formula	space group	system	functional	remark	electron band mass [mₑ]
Tl₂LiSbI₆	#225	on the lattice of Cs2LiSbI6	DFT-LDA	-	0.35
HfPtS₂Se₂	#10	-	r2SCAN meta-GGA	doubtful	0.45
NaLaScNbO₆	#12	-	DFT (PBEsol)	doubtful	0.81
WMo₃SSe₇	-	two-dimensional structure, -2% biaxial strain in its plane	WC	-	0.71